First-principles data

elementary step HCOO* + * → HCO* + O* on Mo(110) by rev-vdW-DF2 => dTS(C-O), breaking bond 1.60 Å, ν_imag of the transition state (magnitude, slab frozen) 213 1/cm, Bader charge on the adsorbate in the transition state (net) -1.41 e, ZPE correction to Ea,fwd -0.05 eV
non-crystalline In–Ga–Zn oxide with [In]:[Ga]:[Zn] = 1:2:1, Ga atom (neighbours O at 1.83, 1.93 and 1.94 Å; nearest metal Ga at 2.95 Å; 1.74 Å from the defect) with the most spin in its sphere at an O vacancy (charge +1; the missing O was bonded to 3 Ga; nearest metals Ga at 1.7 Å, Ga at 1.9 Å, Ga at 2.6 Å, Ga at 3.4 Å and Zn at 3.4 Å) by r2SCAN (remark: not checked against measurements; a learned potential made the glass; this method's Ga and In couplings were 30 to 70% too small in two measured radicals; the isotropic part lacks core polarization; this form is never the stable one in HSE06) => isotropic hyperfine coupling a_iso of gallium-69 1165 MHz, ⁶⁹Ga hyperfine tensor eigenvalue closest to zero 1111 MHz, ⁶⁹Ga hyperfine tensor eigenvalue of second-largest magnitude 1113 MHz, principal ⁶⁹Ga HFCC (largest in magnitude) 1270 MHz
Al6Re (space group Cmcm), r2SCAN structure, axes b < a < c by PBEsol => ρλ along the a axis at constant λ 51.5 ×10⁻¹⁶ Ω m², (ρ₀λ)_b, constant mean free path 25.9 ×10⁻¹⁶ Ω m², resistivity–mean free path product for transport along c, constant-λ approximation 21.8 ×10⁻¹⁶ Ω m², ρλ (constant λ, from direction-averaged σ) 28.9 ×10⁻¹⁶ Ω m²
clean (001) surface of monoclinic HfO2, ordered monolayer of the carboxylic acid C13H26O2 (R-COOH → RCOO* + H*, R = dodecyl, H* on a surface anion) by rev-vdW-DF2 (remark: this kind of calculation missed its lab check; at one density or more, includes a rearrangement of the surface) => optimal packing density in terms of energy per molecule, comparing 2.53 and 3.79 2.53 molecules/nm²
non-crystalline In–Ga–Zn oxide with [In]:[Ga]:[Zn] = 1:3:2, O atom (neighbours Zn at 1.90 Å (which has 4 O), Zn at 1.90 Å (5 O), Zn at 1.98 Å (4 O), Ga at 2.26 Å (5 O); 3.98 Å from the defect) with the most spin in its sphere at interstitial H (charge 0; as H on metal; nearest metals Zn at 1.6 Å, In at 2.2 Å, Ga at 2.5 Å, Ga at 3.1 Å and Ga at 3.2 Å) by r2SCAN (remark: a learned potential made the glass; the structure isn't a minimum in HSE06; this form is never the stable one in HSE06) => oxygen-17 isotropic hyperfine coupling (HFC) -22.0 MHz, principal ¹⁷O HFCC (smallest in magnitude) 8.0 MHz, ¹⁷O hyperfine principal value (intermediate in magnitude) 8.4 MHz, principal value of A(¹⁷O) with the largest magnitude -82.3 MHz
otherwise hydrogen-terminated 4H-SiC(000-1) surface with steps one bilayer high, reaction F* + H* → HF(g) (recombinative desorption) at an atom of a step's edge and the lower terrace's nearest (Si-F and C-H), 2.62 nm² cell by rev-vdW-DF2//r²SCAN+rVV10 (remark: not checked against measurements; a state with two lone dangling bonds may have a lower, spin-polarized form) => reaction energy with products at infinite separation 4.88 eV, energy change of reaction up to the adsorbed products 4.53 eV, energy of desorption of the gaseous product 0.35 eV
OH-terminated amorphous TiO2 (4.1 OH nm⁻²), reaction O-H* + Hf(NMe2)4 → O-Hf(NMe2)3* + HNMe2 (Hf(NMe2)4 = tetrakis(dimethylamido)hafnium) at a full inhibitor layer of butylphosphonic acid (bound by BuPO3H2 + OH* → PC4H10O3* + H2O; 3.4 per nm²), 1.46 nm² cell, gas at 10 Pa by transition-state theory on HSE06-D3(BJ)//r²SCAN+rVV10 (remark: not checked against measurements; from a constrained structure, not a true saddle; one patch of a glass that a learned potential made; the final products' energy is unknown; with estimated vibrations) => log10 of the net rate per site in s⁻¹ at 150 °C, ignoring competing reactions -72.2, log10 of the net rate per site in s⁻¹ at 250 °C, ignoring competing reactions -59.6, log10 of the net rate per site in s⁻¹ at 350 °C, ignoring competing reactions -51.0
amorphous SiOₓ with x = 1.5 (modelled as Si44O66), reaction Si-Si + HF → Si-F + H-Si of one molecule with one Si-Si bond, at one 2.42 Å bond picked for a low transition state, with the attacked Si bonded to 2 O and 2 Si, and the leaving Si to 2 O and 2 Si at angles of 101°, 105° and 125° to the bond by r²SCAN+rVV10 (remark: this method missed its lab check on reaction energies; the glass is a bond-switching model) => overall reaction energy from the free gas molecule and guest-free glass to the product (negative if downhill) -1.87 eV
gaseous CaCl, name: calcium monochloride by ωB97M-V//ωB97X-D3(BJ) => contribution of calcium 4s atomic orbitals to the molecular orbital holding the excess electron in the relaxed anion 86 %, contribution from outside the free atoms' occupied shells to the extra electron's orbital in the optimised anion 10 %, rms radius of the added electron's orbital at the anion equilibrium geometry 2.8 Å
(La, Nb)-codoped t-Hf0.5Zr0.5O2 (P42/nmc) with dopants on 12.5% and 12.5% of cation sites, respectively, stress-free, one quasi-random Hf12Zr12La4Nb4O64 cell by LDA (remark: the same calculation in r2SCAN+rVV10 missed its lab check) => total energy difference with respect to the polar Pca2_1 polymorph -41.0 meV per formula unit
dissociative electron capture by gaseous SiH2(NH2) to give SiH(NH2) + H⁻ by B2GP-PLYP-D3(BJ)//ωB97X-D3(BJ) (remark: not checked against measurements) => 0 K thermochemical limit for the reaction 1.67 eV
non-crystalline In-Ga oxide of metal composition In:Ga = 1:1, O atom (bonded to 3 In and 1 Ga; 3.95 Å from the defect) at interstitial H (charge -1; as H on metal; nearest metals Ga at 1.7 Å, In at 2.0 Å, Ga at 3.3 Å, In at 3.3 Å and In at 3.4 Å) by HSE06 on r²SCAN geometries (remark: such values missed their lab check; a learned potential made the glass; usually not the lowest form at this charge) => nuclear quadrupole coupling constant C_Q of ¹⁷O -3.33 MHz
Si(100)-(2×1), with one H on each dimer atom, carrying the product of Si-H* + RuCpEt(CO)2 → Si-RuEt(CO)2* + CpH, reaction RuEt(CO)2* + H2 → RuH(CO)2* + C2H6 (with further changes of bonds), 1.18 nm² cell by HSE06-D3(BJ)//r²SCAN+rVV10 (remark: not checked against measurements; a lower path may exist; includes a rearrangement of the surface) => activation barrier from the adsorbed state 0.70 eV
zincblende gallium arsenide, Ga-site vacancy neighboring Si at the Ga position (V_Ga–Si_Ga), charge -2 by r2SCAN => Bader charge of one As atom 4.2 Å from the defect center -0.76 e, Bader charge of one Ga atom 4.4 Å from the defect center 0.63 e, average Bader charge of 4 Ga atoms 5.2 Å from the defect center 0.63 e, Bader charge of one Ga atom 5.9 Å from the defect center 0.64 e
non-crystalline In–Ga–Zn oxide with [In]:[Ga]:[Zn] = 1:1:4, Ga atom (bonded to 4 O; 3.23 Å from the defect) at interstitial H (charge +1; as a hydroxyl; nearest metals Zn at 2.5 Å, Zn at 2.5 Å, Zn at 2.6 Å, Zn at 2.7 Å and Ga at 3.2 Å) by r2SCAN (remark: not checked against measurements; a learned potential made the glass; without the cell's charged background, about 0.2 eV higher per unit of positive charge; with the core hole its sign may differ) => Ga 1s binding energy shift without final-state effects, relative to the Ga average in the defect-free film 0.19 eV, ΔEB(Ga 1s, initial state) with respect to the same site in the defect-free cell 0.12 eV
gas-phase dissociation ZnEt(iPr)⁻ → Zn(iPr) + C2H5⁻ by ωB97M-V//ωB97X-D3(BJ) (remark: not checked against measurements; more diffuse functions might bind the anion more; the ion is at best metastable) => reaction energy for dissociation at 0 K 2.55 eV